DFT results

[r2SCAN] CsF8GaPb2 (space group #2): EFG Vzz (Cs) = 11.1 ×10²¹ V/m², η of the EFG at Cs = 0.33, absolute value of eQV_zz/h at the cesium nucleus = 0.918 MHz, max. NQR freq. (Cs) = 0.195 MHz, EFG Vzz (Pb) = -24.6 ×10²¹ V/m², η of the EFG at Pb = 0.28
[r2SCAN+U] ZnCr2O6 (space group C2/m): EFG Vzz (Zn) = 3.29 ×10²¹ V/m², η of the EFG at Zn = 0.63, absolute value of eQV_zz/h at the zinc nucleus = 9.69 MHz, max. NQR freq. (Zn) = 2.73 MHz, EFG Vzz (Cr) = 8.26 ×10²¹ V/m², η of the EFG at Cr = 0.57
[r2SCAN] AlInMg5 (space group #123): EFG Vzz (In) = 6.65 ×10²¹ V/m², η of the EFG at In = 0.00, absolute value of eQV_zz/h at the indium nucleus = 124 MHz, max. NQR freq. (In) = 20.7 MHz, EFG Vzz (Al) = 1.66 ×10²¹ V/m², η of the EFG at Al = 0.00
[r2SCAN] Al2RhV (space group #123): EFG Vzz (Al) = -0.44 ×10²¹ V/m², η of the EFG at Al = 0.00, absolute value of eQV_zz/h at the aluminum nucleus = 1.57 MHz, max. NQR freq. (Al) = 0.471 MHz
[r2SCAN] Y2Cu2Al (space group Immm): EFG Vzz (Al) = 0.78 ×10²¹ V/m², η of the EFG at Al = 0.29, absolute value of eQV_zz/h at the aluminum nucleus = 2.75 MHz, max. NQR freq. (Al) = 0.811 MHz
[r2SCAN] AsCaCo2N (space group #63): EFG Vzz (N) = -1.40 ×10²¹ V/m², η of the EFG at N = 0.60, absolute value of eQV_zz/h at the nitrogen nucleus = 0.691 MHz, max. NQR freq. (N) = 0.622 MHz
[r2SCAN] Au3BaGa2 (space group #63): EFG Vzz (Ba) = 4.81 ×10²¹ V/m², η of the EFG at Ba = 0.37, absolute value of eQV_zz/h at the barium nucleus = 27.4 MHz, max. NQR freq. (Ba) = 14.0 MHz, EFG Vzz (Ga) = 4.86 ×10²¹ V/m², η of the EFG at Ga = 0.18
[r2SCAN] AlCdIO6 (space group #163): EFG Vzz (I) = 2.09 ×10²¹ V/m², η of the EFG at I = 0.00, absolute value of eQV_zz/h at the iodine nucleus = 34.9 MHz, max. NQR freq. (I) = 10.5 MHz, EFG Vzz (O) = 13.8 ×10²¹ V/m², η of the EFG at O = 0.48
[r2SCAN] CdO6TeTh (space group #163): EFG Vzz (Te) = 0.76 ×10²¹ V/m², η of the EFG at Te = 0.00, EFG Vzz (O) = 10.3 ×10²¹ V/m², η of the EFG at O = 0.54, absolute value of eQV_zz/h at the oxygen nucleus = 6.41 MHz, max. NQR freq. (O) = 1.83 MHz
[r2SCAN] CrNpS6Sr2 (space group #14): EFG Vzz (Sr) = -2.36 ×10²¹ V/m², η of the EFG at Sr = 0.30, absolute value of eQV_zz/h at the strontium nucleus = 17.4 MHz, max. NQR freq. (Sr) = 2.88 MHz, EFG Vzz (Cr) = 0.85 ×10²¹ V/m², η of the EFG at Cr = 0.25
[r2SCAN] BaLa2In3 (space group P4/mmm): EFG Vzz (Ba) = -5.29 ×10²¹ V/m², η of the EFG at Ba = 0.00, absolute value of eQV_zz/h at the barium nucleus = 30.2 MHz, max. NQR freq. (Ba) = 15.1 MHz, EFG Vzz (La) = 4.63 ×10²¹ V/m², η of the EFG at La = 0.00
[r2SCAN] BaPd6Si4 (space group #187): EFG Vzz (Ba) = -0.89 ×10²¹ V/m², η of the EFG at Ba = 0.00, absolute value of eQV_zz/h at the barium nucleus = 5.07 MHz, max. NQR freq. (Ba) = 2.54 MHz
[r2SCAN] CrKS4Sn (space group #6): EFG Vzz (K) = -2.47 ×10²¹ V/m², η of the EFG at K = 0.40, absolute value of eQV_zz/h at the potassium nucleus = 3.60 MHz, max. NQR freq. (K) = 1.84 MHz, EFG Vzz (Cr) = 0.56 ×10²¹ V/m², η of the EFG at Cr = 0.71
[r2SCAN] Ni4PtSn (space group #191): EFG Vzz (Ni) = -0.93 ×10²¹ V/m², η of the EFG at Ni = 0.00, absolute value of eQV_zz/h at the nickel nucleus = 3.64 MHz, max. NQR freq. (Ni) = 1.82 MHz, EFG Vzz (Sn) = -11.1 ×10²¹ V/m², η of the EFG at Sn = 0.00
[r2SCAN] MoN2OSr (space group #26): EFG Vzz (Sr) = -6.38 ×10²¹ V/m², η of the EFG at Sr = 0.71, absolute value of eQV_zz/h at the strontium nucleus = 47.1 MHz, max. NQR freq. (Sr) = 7.52 MHz, EFG Vzz (Mo) = -17.0 ×10²¹ V/m², η of the EFG at Mo = 0.34
[r2SCAN] KLaNaO5Ta (space group #129): EFG Vzz (Ta) = 24.0 ×10²¹ V/m², η of the EFG at Ta = 0.00, absolute value of eQV_zz/h at the tantalum nucleus = 1837 MHz, max. NQR freq. (Ta) = 394 MHz